First-principles data

## bare (100) face of TiN, reaction Ru(EtCp)(NC4H4) → C11H12NRu* + H* (by C-H scission, on the surface's metal atoms; Ru(EtCp)(NC4H4) = (ethylcyclopentadienyl)(pyrrolyl)ruthenium) at a full inhibitor layer of acetic acid (bound by AcOH → C2H3O2* + ½ H2; 5.6 per nm²), less one molecule per cell,, in-plane cell area 1.78 nm²
rev-vdW-DF2//r²SCAN+rVV10 results
remark: not checked against measurements; from a constrained structure, not a true saddle; its electronic state is in doubt
activation barrier from the adsorbed state: 1.65 eV